DFT results

r2SCAN+rVV10 predicts that Re_Cd in cubic CdTe (remark: this charge state isn't settled) has a distance from the Re atom to its nearest neighbour, Te (charge +2) of 2.59 Å and a displacement of the Re atom from the lattice site (charge +2) of 0.03 Å.